First-principles data

NiBaC$_{2}$ in #38 was studied in HSE06 + SOC, where its relaxation-time-normalized electrical conductivity of the undoped crystal at 600 K equals 0.0051 ×10¹⁸ per Ω m s and its relaxation-time-normalized electrical conductivity of the undoped crystal at 900 K equals 0.12 ×10¹⁸ per Ω m s.

Within r²SCAN, Zr2ZnN in Cmcm is found to have a plasma energy ħω_p of 3.2 eV, a Fermi-surface rms of the electron group velocity of 0.35 ×10⁶ m/s, a logarithmic average phonon frequency ω$_{log}$ of 17 meV, a λ-weighted rms phonon frequency √⟨ω²⟩ of 27 meV, a λ⟨ω²⟩ of 470 meV² and a phonon energy at which the cumulative electron-phonon coupling λ(ω) reaches half its total of 18 meV.

Within r2SCAN+U, MoCrSiO$_{6}$ in #102 (calculated at 300 K) is found to have a lattice contribution to the thermal conductivity of 31 W/mK, an isotopically pure lattice thermal conductivity of 32 W/mK, a lattice thermal conductivity at a grain size of 100 nm of 14 W/mK, a lattice thermal diffusivity of 11 mm²/s, an isochoric heat capacity per unit volume of 2.89 MJ/(m³ K) and a heat-capacity-weighted anharmonic phonon linewidth as a percentage of frequency of 0.72.

germanium diselenide (GeSe$_{2}$) in #43 was studied in r2SCAN+rVV10, where its average self-force constant of Ge equals 219 N/m and its average self-force constant of Se equals 126 N/m.

Within r²SCAN, spinel zinc thioaluminate is found to have a high-frequency relative permittivity of 5.81, an ionic dielectric constant of 4.75, an index of refraction (n) of 2.41, a Δn of 0.000, a sub-gap reflectivity R of 0.171 and an electronic contribution to the polarizability of 18.5 Å³ per formula unit.

PbSb2O6-type manganese antimonate (calculated at 300 K) was studied in r2SCAN+U, where its frequency at 50% cumulative lattice thermal conductivity equals 83 cm^-1 and its frequency at 90% cumulative lattice thermal conductivity equals 244 cm^-1.

Nb2Ru3Si2 in R3m was studied in HSE, where its high-frequency relative permittivity equals 22.2, its index of refraction (n) equals 4.71, its Δn equals 0.113, its sub-gap reflectivity R equals 0.422 and its electronic contribution to the polarizability equals 22.4 Å³ per formula unit.

FeBa$_{3}$N$_{3}$ in #176 was studied in r²SCAN, where its ΔE$_{f}$ equals -0.7 eV atom⁻¹.

NbGaF$_{6}$ in #149 was studied in r²SCAN, where its n$_{o}$ equals 1.570 and its index of refraction for c-polarized light equals 1.638.

Within r²SCAN, Bi1 F6 Na1 in R-3 is found to have a strongest IR peak position of 550 cm^-1, an integrated intensity of the strongest infrared absorption band of 435 km/mol, a total intensity of the IR-active modes of 1115 km/mol and a maximum polar-mode LO frequency ω$_{LO}$ of 598 cm^-1.

Within r2SCAN+rVV10, AlLaBaS$_{4}$ in #11 (remark: has imaginary modes; without LO-TO splitting) is found to have a top zone-centre optical mode of 487 cm^-1.

Within r2SCAN + SOC, PdNb$_{2}$S$_{5}$ in #12 (remark: The undoped crystal's own electrons and holes change the coefficient by 10 μV/K or more up to 10²¹ per cm³ at 300 K, up to 10²¹ at 600 K and up to 10²¹ at 900 K, and the second set's often at heavier doping and lower temperature too. Those values, of which some even have their sign reversed, hang on the overlap, and on giving electrons and holes the same relaxation time. r2SCAN can close a real gap. HSE06 gives these bands no gap) is found to have a relaxation-time-normalized electrical conductivity of the undoped crystal along its most conductive axis at room temperature of 30 ×10¹⁸ per Ω m s, a relaxation-time-normalized electrical conductivity of the undoped crystal along its most conductive axis at 600 K of 34 ×10¹⁸ per Ω m s, a relaxation-time-normalized electrical conductivity of the undoped crystal along its most conductive axis at 900 K of 37 ×10¹⁸ per Ω m s, an electrical conductivity divided by relaxation time (undoped, second-best conducting axis, 300 K) of 27 ×10¹⁸ per Ω m s, an electrical conductivity divided by relaxation time (undoped, second-best conducting axis, 600 K) of 31 ×10¹⁸ per Ω m s and an electrical conductivity divided by relaxation time (undoped, second-best conducting axis, 900 K) of 36 ×10¹⁸ per Ω m s.

Within HSE06 + SOC, conduction electrons in C$_{2}$H$_{5}$KN$_{3}$O$_{3}$PS$_{2}$ in #2 (remark: The electrons are so heavy that they may hop rather than move in bands, which the calculation assumes) is found to have a thermopower at 600 K for a doping level of 1e+18 cm⁻³ of -726 μV/K, a thermopower at 600 K for a doping level of 1e+19 cm⁻³ of -527 μV/K, a thermopower at 600 K for a doping level of 1e+20 cm⁻³ of -329 μV/K and a thermopower at 600 K for a doping level of 1e+21 cm⁻³ of -129 μV/K.

Within r²SCAN, Mo$_{3}$Ag$_{2}$Te$_{3}$O$_{16}$ in #5 is found to have an energy of the nonpolar reference structure relative to the polar phase of 430 meV per atom.

Within r2SCAN + SOC, hole carriers in monoclinic Cu$_{2}$SiS$_{3}$ is found to have a peak relaxation-time-normalized power factor at room temperature of 18 ×10¹⁰ W/(m K² s), a peak relaxation-time-normalized power factor at 600 K of 37 ×10¹⁰ W/(m K² s) and a peak relaxation-time-normalized power factor at 900 K of 50 ×10¹⁰ W/(m K² s).

Within r2SCAN + SOC, hole carriers in stannite GaZn$_{2}$CuSe$_{4}$ in #121 (remark: The undoped crystal's own electrons and holes change the coefficient by 10 μV/K or more up to 10¹⁸ per cm³ at 900 K, and the second set's often at heavier doping and lower temperature too. Those values hang on the gap, and on giving electrons and holes the same relaxation time. r2SCAN usually makes a gap too narrow. HSE06 gives these bands a gap of 1.73 eV) is found to have a thermopower at 900 K for a doping level of 1e+18 cm⁻³ of 687 μV/K, a thermopower at 900 K for a doping level of 1e+19 cm⁻³ of 539 μV/K, a thermopower at 900 K for a doping level of 1e+20 cm⁻³ of 345 μV/K and a thermopower at 900 K for a doping level of 1e+21 cm⁻³ of 171 μV/K.